{"compound": "bare W(110) slab", "system": "reaction AlMe3 → C3H8Al* + H* (by C-H scission; AlMe3 = trimethylaluminium) at a full inhibitor layer of acetic acid (bound by AcOH → C2H3O2* + ½ H2; 7.4 per nm²), less one molecule per cell,, A = 1.48 nm², P = 10 Pa", "method": "transition-state theory on rev-vdW-DF2//r2SCAN+rVV10", "remark": "not checked against measurements; assumes that the H is carried off; the inhibitors move aside, over an unknown barrier; with estimated vibrations", "log10 of the net rate per site in s⁻¹ at 150 °C, for this reaction in the absence of competing ones": -9.6, "log10 of the net rate per site in s⁻¹ at 250 °C, for this reaction in the absence of competing ones": -8.2, "log10 of the net rate per site in s⁻¹ at 350 °C, for this reaction in the absence of competing ones": -7.2}
{"compound": "gaseous SnH2I", "system": "name: dihydridoiodotin", "method": "binary-encounter-Bethe (BEB) theory on Hartree-Fock orbitals with an ωB97M-V threshold", "remark": "not checked against measurements", "Maxwellian-averaged ionization rate coefficient at an electron temperature of 2 eV [m³/s]": 6.7e-16, "Maxwellian-averaged ionization rate coefficient at an electron temperature of 3 eV [m³/s]": 4.4e-15, "Maxwellian-averaged ionization rate coefficient at an electron temperature of 5 eV [m³/s]": 2.4e-14, "Maxwellian-averaged ionization rate coefficient at an electron temperature of 10 eV [m³/s]": 9.8e-14}
{"compound": "O-transfer step from adsorbed OSiO to the Mo(321) surface, OSiO* → SiO* + O*", "method": "r2SCAN+rVV10//rev-vdW-DF2", "remark": "the same calculation in rev-vdW-DF2 missed its lab check", "energy barrier for the surface reaction from the adsorbed initial state [eV]": 0.40}
{"compound": "wurtzite gallium(III) nitride", "system": "nearest-neighbor Al_Ga–N_i pair, q = -1, point group C1", "method": "HSE06 at r2SCAN's lattice", "N–N bond length at the defect [Å]": 1.470, "mean separation of the defect's aluminum atom from 4 neighbouring nitrogen atoms [Å]": 1.906}
{"compound": "free-standing HfO2 slab (parent phase: polar orthorhombic Pca21, orientation: (001), cation layers: 6)", "system": "polar axis c, 1×2 cell, with 2 × (OH⁻ added on the positive face and H⁺ added on the negative face), doped with 1 Ta for Hf and 1 N for O per 52 Å² cell, dopants in the middle layers", "method": "r2SCAN+rVV10", "remark": "not checked against measurements", "solution energy (taking up monoclinic TaON and giving off monoclinic HfO2) [eV per Ta]": 0.525}
{"compound": "amorphous In-Ga-Zn oxide (In:Ga:Zn = 4:2:3)", "system": "O atom (neighbours Ga at 1.81 Å (which has 4 O), Ga at 1.87 Å (4 O), Ga at 1.91 Å (4 O); 2.42 Å from the defect) at an O vacancy (charge +2; the missing O was bonded to 2 In and 2 Ga; nearest metals Ga at 2.3 Å, In at 2.3 Å, Ga at 2.6 Å, In at 2.6 Å and In at 3.4 Å), 1 eV broadening, energy scale calibrated to ZnO's measured peak", "method": "r2SCAN with half a core hole", "remark": "not checked against measurements; a learned potential made the glass", "X-ray absorption cross-section σ at O K-edge peak 1 of 3 [Mb]": 1.27, "X-ray absorption cross-section σ at the 2nd of 3 O K-edge peaks [Mb]": 1.39, "oxygen K-edge X-ray absorption cross section at peak 3 of 3 [Mb]": 0.41}
{"compound": "restructured bare (001) surface of monoclinic HfO2 following uptake of 2.8 HF per nm²", "system": "periodic surface cell, 1.05 nm² in area", "method": "HSE06//r2SCAN+rVV10", "remark": "a rebuilt layer, which a real surface needn't reach", "highest occupied energy level in the top half of the slab with respect to vacuum [eV]": -8.17, "conduction band edge of the slab's upper half on the absolute (vacuum) scale [eV]": -2.13}
{"compound": "gaseous Mo(NtBu)2(OH)2", "system": "name: bis(tert-butylimido)dihydroxomolybdenum", "method": "binary-encounter-Bethe (BEB) theory on Hartree-Fock orbitals with an ωB97M-V threshold", "remark": "not checked against measurements; Hartree-Fock's electronic state may differ from DFT's", "Maxwellian-averaged ionization rate coefficient at an electron temperature of 2 eV [m³/s]": 5.6e-16, "Maxwellian-averaged ionization rate coefficient at an electron temperature of 3 eV [m³/s]": 4.8e-15, "Maxwellian-averaged ionization rate coefficient at an electron temperature of 5 eV [m³/s]": 3.4e-14, "Maxwellian-averaged ionization rate coefficient at an electron temperature of 10 eV [m³/s]": 1.9e-13}
{"compound": "(111)-oriented Al3Sc with Al(CH3CH(CH2)CH3)2Cl adsorbed on its Al/Sc-terminated surface", "method": "rev-vdW-DF2", "remark": "this method missed its lab check", "adsorption energy ΔE_ads (exothermic negative) [eV]": -1.91, "ΔE_form (ref. Al(s), CH4(g), HCl(g), H2(g)) [eV]": 2.10}
{"compound": "quartz (silicon dioxide)", "space_group": "P3221, #154", "system": "Pb_Si, charge +1, spin 1/2, about C1 symmetry, nucleus: Si with 4 O at 1.60 to 1.64 Å, 3.79 Å from the atom with the most spin", "method": "DFT-HSE06", "remark": "HSE06, which gave the structure, may spread the hole too far; the isotropic part lacks core polarization", "²⁹Si HFC A_xx (principal value of smallest magnitude) [MHz]": 2.72, "median-magnitude eigenvalue of A(²⁹Si) [MHz]": 3.85, "²⁹Si HF tensor principal value A_ii (largest in magnitude) [MHz]": 3.94}
{"compound": "low-density a-InGaZnO4 model with ρ = 5.24 g·cm⁻³", "system": "In atom (bonded to 5 O; 3.30 Å from the defect) at interstitial H (charge -1; as a hydroxyl; nearest metals Zn at 2.5 Å, In at 2.7 Å, In at 2.7 Å, Zn at 3.1 Å and In at 3.3 Å)", "method": "LAK on r2SCAN geometries", "remark": "such values missed their lab check, which had only other elements; a learned potential made the glass; it may ionize in a larger cell; metals trap two of the electrons, and in HSE06 such forms are almost never as stable as charge +1; includes a lasting rearrangement of the glass", "¹¹⁵In C_Q [MHz]": 281}
{"compound": "the first intermediate in the aqueous cleavage of the Si-O bond of Si(OSiH3)(OH)2-OSiH3 (a cluster model of SiO2) by HF2⁻", "system": "3 further explicit waters, etchant at 1 mol/L, associative path; at this point: adduct", "method": "ωB97M-V/SMD//B3LYP-D4", "Wiberg bond order between the central Si and the leaving O": 0.55, "net atomic charge of the silicon centre from intrinsic atomic orbitals [e]": 1.89, "IAO partial charge of the leaving oxygen atom [e]": -1.01, "Si–F Wiberg index for the newly created bond": 0.43}